1. gas-phase ligand exchange CoCl2 + SiH3N(CH3)2 → Co(N(CH3)2)Cl + SiH3Cl: ωB97X-D3(BJ) change in entropy from reactants to products at 298 K and 1 bar 14.5 J/(mol K), ZPE correction to ΔH_rxn -3.3 kJ/mol
2. isolated Pd adatom at the A-type step (square microfacet) of Co(0001): transition-state theory on RPBE (remark: the same calculation in r2SCAN+rVV10 missed its lab check on barriers) hopping rate per path for step descent at 25 °C 660 s⁻¹, hopping rate per path for step descent at 100 °C 52000 s⁻¹, hopping rate per path for step descent at 250 °C 7.7e+06 s⁻¹, hopping rate per path for step descent at 400 °C 1.2e+08 s⁻¹